DFT results

[PBEsol] LaZr8 in I4/mmm, neutral He interstitial, 27-atom cell, Zr-rich: ΔE_f = 2.42 eV